Computed values

LuMg2SbO6 (space group R3)
functional: a calculation of effective masses (r2SCAN on HSE06's structure, without spin-orbit coupling)
hole mass in the lightest direction: 4.81 mₑ
hole mass in the heaviest direction: 5.12 mₑ
holes' distance to the next band at their edge: 0.17 eV
electrons' least distance to the next band, among the states near their edge: 3.18 eV
holes' least distance to the next band, among the states near their edge: 0.03 eV
distance from the electrons' edge to the other spin's: 0.00 eV